First-principles data

hexagonal TiCu (No. 187), (11-20) slab, t_film = 5.3 Å; LDA (remark: doubtful: it includes the strain energy of another functional's geometry); surface energy σ 2.15 J/m²
rhombohedral LaGaO₃, (11-20) slab, t_film = 11.2 Å; PBE; surface energy σ 0.89 J/m²
orthorhombic Na₂MgCl₄ (No. 55), (100) slab, t_film = 6.9 Å; PBEsol+D3 (remark: doubtful: it includes the strain energy of another functional's geometry); surface energy σ 0.56 J/m²
CsCl-type CsBr (No. 221), (110) slab, t_film = 6.0 Å; PBE+D3(BJ) (remark: doubtful: it includes the strain energy of another functional's geometry); surface energy σ 0.24 J/m²
In5P2As3 (R3m), (11-20) surface, 6.5 Å film; rev-vdW-DF2 (remark: doubtful: it includes the strain energy of another functional's geometry); surface energy σ 0.66 J/m²
rock-salt AgCl (No. 225), (001) slab, t_film = 11.2 Å; PBE; surface energy σ 0.12 J/m²
monoclinic Bi₄PO₄Cl (No. 12), (010) slab, t_film = 5.8 Å; WC (remark: doubtful: it includes the strain energy of another functional's geometry); surface energy σ 0.74 J/m²
ZnGeN2 (R3m), (11-20) surface, 9.5 Å film; PBE+D3 (remark: doubtful: it includes the strain energy of another functional's geometry); surface energy σ 1.59 J/m²